Calculations on the etch step (*Si)3Si• + SF6(g) → (*Si)3SiF + SF5(g) (the dangling bond taking F from SF6) on F-terminated Si(111) with one F per top-layer Si atom (1.15 nm² slab cell) with HSE06-D3(BJ)//r2SCAN+rVV10 with a CCSD(T) cluster correction (remark: not checked against measurements) yield an adsorption energy E_ads prior to reaction, with negative values for exothermic adsorption of -0.17 eV, a ΔE_r from isolated reactants to desorbed products of -1.14 eV, an energy of the adsorbed products relative to the separated reactants, before desorption of -1.29 eV and a reaction energy of the product desorption step of 0.15 eV.